Crystal	System	Method	Remark	Result
gaseous Hf(O)H	name: hydridooxohafnium	r2SCAN-D4//ωB97X-D3(BJ)	-	adiabatic electron affinity 1.23 eV
gaseous PtH(cod)	name: (1,5-cyclooctadiene)hydridoplatinum	ωB97M-V//ωB97X-D3(BJ)	not checked against measurements	adiabatic electron affinity (the anion is rearranged) 1.09 eV
gaseous MoO3	name: molybdenum trioxide	r2SCAN-D4//ωB97X-D3(BJ)	-	adiabatic electron affinity 3.04 eV